Calculated properties

compound	symmetry	system	method	remark	result
clean m-HfO2(-111)	-	C atom (bonded to 3 H and N; C-N 1.45 Å; one of 7 alike) of intact adsorbed Zr(NMe2)4, coverage 0.76 per nm²	r2SCAN on r2SCAN+rVV10 geometries	-	initial-state Bader charge of C (no core hole) 0.39 e; C Bader charge (core-hole state, incl. hole charge) -0.75 e; Bader electrons gained by the adsorbate upon core-hole creation (overestimates the charge transfer) 0.16; initial-state ΔBE(C 1s) range across like atoms (max − min) 0.23 eV
Co(CH3N(CH3)CH2CHN(CH3)CH3)* → Co* + CH3N(CH3)CH2CHN(CH3)CH3* on Co/Si-terminated CoSi2(110)	-	-	harmonic transition-state theory on rev-vdW-DF2	this method missed its lab check on barriers	log10 of the forward rate coefficient in s⁻¹ at 200 °C 10.5; log10 of the forward rate coefficient in s⁻¹ at 300 °C 11.0; log10 of the forward rate coefficient in s⁻¹ at 400 °C 11.3; common logarithm of the rate constant of the back reaction in s⁻¹ per site, at 300 °C and unit coverages 6.2
β-silicon nitride	P6_3/m, hexagonal	C–vacancy complex (C_Si–V_N), on the N site with 3 Si neighbours at a mean 1.74 Å, net spin 1 μB at charge 0 and 0 μB at charge -1, in a metastable form at charge 0	HISS	such barriers missed their lab check, and real ones can be far lower	classical electron-capture energy barrier from the crossing of the configuration-coordinate curves, initial charge 0 0.78 eV; Marcus-theory energy barrier to electron capture, initial charge 0 0.36 eV; Marcus barrier for hole capture in charge state -1 2.03 eV
vapor-phase ligand metathesis of ZrH2Cl2 with BH3 giving ZrH3Cl and BH2Cl	-	-	collision-limit rate theory on PBE0-D3(BJ)//ωB97X-D3(BJ)	not checked against measurements; no saddle was found, and the real rate may be far lower; the pair may be trapped as a complex	log10 of an upper limit on the rate constant (cm³ molecule⁻¹ s⁻¹) at 100 °C in the high-pressure limit -25.3; log10 of an upper limit on the rate constant (cm³ molecule⁻¹ s⁻¹) at 200 °C in the high-pressure limit -21.8; log10 of an upper limit on the rate constant (cm³ molecule⁻¹ s⁻¹) at 300 °C in the high-pressure limit -19.5; log10 of an upper limit on the rate constant (cm³ molecule⁻¹ s⁻¹) at 400 °C in the high-pressure limit -17.9